DFT results

Sn$_2$TiSSe$_5$, freestanding sheet / PBEsol / density of states within about 0.2 eV of the Fermi level 0.239 states/eV per atom
cubic NbAlPbLaO$_6$ (F$\bar{4}$3m, #216), under biaxial strain of -1.5% in the (001) plane / PBE / density of states within about 0.2 eV of the Fermi level 0.527 states/eV per atom / energy relative to the unstrained cell 4.665 meV/atom / mean in-plane stress, positive in tension -4.249 GPa
PbSi4CGe4 (R3m) / GFN1-xTB (tight binding) / density of states within about 0.2 eV of the Fermi level 0.325 states/eV per atom
rhombohedral Al$_2$In$_2$PAs$_3$ (R3m, #160) / PBEsol / density of states within about 0.2 eV of the Fermi level 0.454 states/eV per atom
orthorhombic AuPtLa$_2$ (Amm2, #38), shear strain of +2.4% between the [010] and [100] directions / PBEsol / density of states within about 0.2 eV of the Fermi level 0.815 states/eV per atom / energy relative to the unstrained cell 1.426 meV/atom / shear stress 0.746 GPa
tetragonal MoO$_2$ / PBE (remark: doubtful) / density of states within about 0.2 eV of the Fermi level 0.303 states/eV per atom / spin polarisation near the Fermi level 67.95 %
ZrHf3Si4 (Pm), on the lattice of ZrTi3Si4 / LDA / density of states within about 0.2 eV of the Fermi level 0.215 states/eV per atom
hexagonal NiAuPd$_2$Ge$_2$ (P$\bar{6}$m2, #187), at the lattice parameters of Pd$_2$CoNiGe$_2$ / LDA / density of states within about 0.2 eV of the Fermi level 0.410 states/eV per atom
CaPdH3 (Pm-3m), on the lattice of CaNiH3 / r²SCAN (remark: doubtful) / density of states within about 0.2 eV of the Fermi level 0.119 states/eV per atom
hexagonal Ga$_2$NP (P$\bar{6}$m2, #187) / rev-vdW-DF2 (remark: doubtful) / density of states within about 0.2 eV of the Fermi level 0.065 states/eV per atom
CuInSi (I4mm) / LDA / density of states within about 0.2 eV of the Fermi level 0.415 states/eV per atom / mean Fermi velocity 10.22 10⁵ m/s
SnSi3C2Ge2 (Pm) / PBE / density of states within about 0.2 eV of the Fermi level 0.056 states/eV per atom
tetragonal TaVC$_2$ (P4/mmm, #123) / LDA / density of states within about 0.2 eV of the Fermi level 0.484 states/eV per atom / mean Fermi velocity 5.315 10⁵ m/s
InGaPSb (P3m1), +4.5% shear strain between [1-100] and [11-20] / PW91 / density of states within about 0.2 eV of the Fermi level 0.166 states/eV per atom / mean Fermi velocity 3.536 10⁵ m/s
Sc2Y2AlN5 (R3m), on the lattice of Sc2In2AlN5 / PBEsol / density of states within about 0.2 eV of the Fermi level 0.018 states/eV per atom
tetragonal CdZr (P4/nmm, #129) / PBEsol / density of states within about 0.2 eV of the Fermi level 0.703 states/eV per atom / mean Fermi velocity 3.732 10⁵ m/s
trigonal AlInNSb (P3m1, #156) / PBE+D3(BJ) / density of states within about 0.2 eV of the Fermi level 0.212 states/eV per atom
δ′-NbN (P6$_3$/mmc, #194), initial space group P63/mmc, form 2 / r²SCAN / density of states within about 0.2 eV of the Fermi level 0.181 states/eV per atom / mean Fermi velocity 4.542 10⁵ m/s / energy relative to the P63/mmc (form 1) structure -218.9 meV/atom
Na2ZnGe (Cmcm), +3.6% shear strain between [010] and [100] / WC (remark: doubtful) / density of states within about 0.2 eV of the Fermi level 0.088 states/eV per atom
NiAs-type TiS / PBEsol / density of states within about 0.2 eV of the Fermi level 0.569 states/eV per atom / mean Fermi velocity 2.795 10⁵ m/s
delta-SnAu (P6$_3$/mmc, #194), 4 GPa / LDA (VWN)+SOC / density of states within about 0.2 eV of the Fermi level 0.311 states/eV per atom / mean Fermi velocity 10.99 10⁵ m/s
orthorhombic ordered Sn$_{0.5}$Si$_{0.5}$C (Pmm2, #25) / LDA (remark: doubtful: the k-mesh, or the interpolation on it, may be too coarse) / density of states within about 0.2 eV of the Fermi level 0.338 states/eV per atom
tetragonal CuSr$_2$O$_2$Br$_2$ (I4/mmm, #139) / LDA+U / density of states within about 0.2 eV of the Fermi level 0.123 states/eV per atom
PdAu2In3 (R3m) / r²SCAN / density of states within about 0.2 eV of the Fermi level 0.384 states/eV per atom